DFT results

## TmNbO4 in C2/c
DFT (r2SCAN) results
remark: 4f moments left out
net spin moment: 0.00 μ_B/atom

## Ti₃W in Fm3̄m
DFT (r2SCAN) results
net spin moment: 0.54 μ_B/atom

## NOsTc₂ in P6̄m2
DFT (r2SCAN) results
net spin moment: 0.00 μ_B/atom

## BeO₃Th in Pm3̄m
hybrid DFT (HSE06) results
net spin moment: 0.00 μ_B/atom

## LiMgAs in F-43m
hybrid DFT (HSE06) results
net spin moment: 0.00 μ_B/atom

## Cu₂O₁₁Ta₄ in P2₁/c
r2SCAN+U results
net spin moment: 0.00 μ_B/atom

## F₃NbO in P2₁2₁2₁
DFT (r2SCAN) results
net spin moment: 0.00 μ_B/atom

## As₂Te₂W in R3m
r2SCAN+rVV10 results
net spin moment: 0.00 μ_B/atom

## InBr in Cmcm
DFT (r2SCAN) results
net spin moment: 0.00 μ_B/atom

## F₄SnZn in Pnna
DFT (r2SCAN) results
net spin moment: 0.00 μ_B/atom

## F₅NORb₂Ru in I4mm
optB86b-vdW results
net spin moment: 0.00 μ_B/atom

## CsPZn in Cmce
r2SCAN+rVV10 results
net spin moment: 0.00 μ_B/atom